Calculated properties

Calculations on CGeSi4 (space group #44) (uniaxial [100] strain of -1.5%) with PBEsol yield a density of states within about 0.2 eV of the Fermi level of 0.094 states/eV per atom, an energy relative to the unstrained cell of 1.793 meV/atom and a uniaxial stress, positive in tension of -2.251 GPa.
With PBEsol, we obtain for Co2PdPtCu4 (space group #99) (under an applied pressure of 10 GPa) a density of states within about 0.2 eV of the Fermi level of 0.714 states/eV per atom, a spin polarisation near the Fermi level of -48.18 % and a largest spin moment on one atom of 1.747 μB.
With PBEsol, we obtain for ε-TaN (space group #189) ((0001) in-plane biaxial strain of +3%, no out-of-plane cell relaxation) (remark: doubtful) a density of states within about 0.2 eV of the Fermi level of 0.106 states/eV per atom.
With LDA, we obtain for LiLu2Pt (space group #225) (uniaxial [001] strain of +0.8%) a density of states within about 0.2 eV of the Fermi level of 0.707 states/eV per atom and a mean Fermi velocity of 3.144 10⁵ m/s.
Calculations on Hf2Ti2VN5 (space group #139) (under an applied pressure of 8 GPa) with PW91 yield a density of states within about 0.2 eV of the Fermi level of 0.462 states/eV per atom.
With PBE, we obtain for AlB4As5 (space group #160) (remark: doubtful) a density of states within about 0.2 eV of the Fermi level of 0.089 states/eV per atom.
Calculations on TiMoS4 (space group #187) (uniaxial [1-100] strain of +0.75%) with PBE+D3(BJ) (remark: doubtful: the average over energy may be far from the value at the Fermi level itself, and can even change the other way) yield a density of states within about 0.2 eV of the Fermi level of 0.204 states/eV per atom.
With PBEsol, we obtain for LaRuSi (space group #129) (biaxial ε_∥ = -1.5%, (001) plane) a density of states within about 0.2 eV of the Fermi level of 0.739 states/eV per atom, an energy relative to the unstrained cell of 7.364 meV/atom and a mean in-plane stress, positive in tension of -3.655 GPa.
With r2SCAN, we obtain for ordered Ti3In0.5Al0.5C (space group #123) ([001]–[100] shear strain: +4.5%) a density of states within about 0.2 eV of the Fermi level of 0.620 states/eV per atom, an energy relative to the unstrained cell of 8.610 meV/atom and a shear stress of 4.127 GPa.
Calculations on LaOs3Si2 (space group P6/mmm) with PBE (remark: doubtful) yield a density of states within about 0.2 eV of the Fermi level of 0.907 states/eV per atom.
Calculations on LiBa3N (space group #194) with WC yield a density of states within about 0.2 eV of the Fermi level of 0.778 states/eV per atom.
Calculations on AlB2-type TiB2 (space group P6/mmm) with r2SCAN yield a density of states within about 0.2 eV of the Fermi level of 0.130 states/eV per atom.
With PBEsol, we obtain for CsCl-type NiAl (uniaxial [111] strain of -1%) a density of states within about 0.2 eV of the Fermi level of 0.404 states/eV per atom, a mean Fermi velocity of 7.489 10⁵ m/s, an energy relative to the unstrained cell of 1.199 meV/atom and a uniaxial stress, positive in tension of -3.234 GPa.
Calculations on WC (space group #186) with r2SCAN yield a density of states within about 0.2 eV of the Fermi level of 0.392 states/eV per atom.
Calculations on W2MoGeSi5 (space group #8) (uniaxial [001] strain of +1.5%) with optB88-vdW yield a density of states within about 0.2 eV of the Fermi level of 0.124 states/eV per atom, an energy relative to the unstrained cell of 3.233 meV/atom and a uniaxial stress, positive in tension of 4.855 GPa.
Calculations on Sr2ZrRuO6 (space group #87) with TPSS yield a density of states within about 0.2 eV of the Fermi level of 0.274 states/eV per atom, a spin polarisation near the Fermi level of -99.90 % and a largest spin moment on one atom of 1.415 μB.
With LDA, we obtain for MoF (space group #225) (under an applied pressure of 10 GPa) a density of states within about 0.2 eV of the Fermi level of 1.523 states/eV per atom and a mean Fermi velocity of 3.600 10⁵ m/s.
With PBEsol, we obtain for LaBiFe2O6 (space group #155) (under an applied pressure of 7.5 GPa) (remark: doubtful) a density of states within about 0.2 eV of the Fermi level of 0.492 states/eV per atom.
With LDA (VWN), we obtain for CoAuSb4 (space group C2/m) a density of states within about 0.2 eV of the Fermi level of 0.575 states/eV per atom.
Calculations on Ni2CuSn (space group F-43m) with PBEsol+SOC yield a density of states within about 0.2 eV of the Fermi level of 0.561 states/eV per atom and a mean Fermi velocity of 6.090 10⁵ m/s.
Calculations on Pt2NiCuAl5 (space group #156) with PW91 yield a density of states within about 0.2 eV of the Fermi level of 0.500 states/eV per atom.
Calculations on HgIn5 (space group #187) with r²SCAN+D4 yield a density of states within about 0.2 eV of the Fermi level of 0.421 states/eV per atom.
Calculations on TiNbC2 (space group #123) with PBE yield a density of states within about 0.2 eV of the Fermi level of 0.326 states/eV per atom, a mean Fermi velocity of 6.178 10⁵ m/s, a shear modulus (Hill average) of 207.7 GPa, a Young's modulus (Hill average) of 499.1 GPa, an elastic constant C11 of 542.7 GPa and an elastic constant C12 of 176.0 GPa.
With LDA, we obtain for a freestanding sheet of VS2 (biaxial strain ε_∥ = -1.2%) (remark: doubtful) a density of states within about 0.2 eV of the Fermi level of 0.767 states/eV per atom and a largest spin moment on one atom of 0.000 μB.
With WC, we obtain for Si4C3Ge (space group R3m) a density of states within about 0.2 eV of the Fermi level of 0.246 states/eV per atom.
With revPBE, we obtain for CoPd2Ni (space group #65) a density of states within about 0.2 eV of the Fermi level of 1.422 states/eV per atom, a mean Fermi velocity of 2.460 10⁵ m/s, a spin polarisation near the Fermi level of -77.11 % and a largest spin moment on one atom of 2.032 μB.
With PBE, we obtain for Be2YNbSi2 (space group P-3m1) (-2% biaxial strain in the (0001) plane) a density of states within about 0.2 eV of the Fermi level of 0.202 states/eV per atom.
With rev-vdW-DF2, we obtain for GePbCSn (space group P3m1) (at 1 GPa) a density of states within about 0.2 eV of the Fermi level of 0.304 states/eV per atom.
Calculations on InBiS2 (space group #187) with r2SCAN yield a density of states within about 0.2 eV of the Fermi level of 0.184 states/eV per atom and a mean Fermi velocity of 4.316 10⁵ m/s.
Calculations on nickeline (NiAs) (space group P63/mmc) with PBE yield a density of states within about 0.2 eV of the Fermi level of 0.604 states/eV per atom and a mean Fermi velocity of 5.231 10⁵ m/s.
Calculations on NiIr (space group R-3m) (on the lattice of NiCu) with PBEsol yield a density of states within about 0.2 eV of the Fermi level of 1.301 states/eV per atom, a mean Fermi velocity of 3.757 10⁵ m/s and a largest spin moment on one atom of 0.000 μB.
Calculations on HfCoPtSi2 (space group #67) with r2SCAN yield a density of states within about 0.2 eV of the Fermi level of 0.392 states/eV per atom, a spin polarisation near the Fermi level of 8.00 % and a largest spin moment on one atom of 0.894 μB.